According to DFT (PBEsol), NbCaB₄ (P6/mmm, no. 191) has an elastic constant C33 of 364.9 GPa, an elastic constant C44 of 168.2 GPa, a Drude plasma energy (mean over directions) of 4.435 eV, a Drude plasma energy (in the basal plane) of 4.894 eV, a Drude plasma energy (along c) of 3.331 eV and a resistivity times mean free path, ρλ (mean over directions) of 12.71 10⁻¹⁶ Ω m².

At the DFT (PBEsol) level, CuZrGe (P4/nmm, no. 129) shows an elastic constant C33 of 248.0 GPa, an elastic constant C44 of 80.18 GPa, a Drude plasma energy (mean over directions) of 4.470 eV, a Drude plasma energy (in the basal plane) of 4.625 eV, a Drude plasma energy (along c) of 4.142 eV and a resistivity times mean free path, ρλ (mean over directions) of 14.37 10⁻¹⁶ Ω m².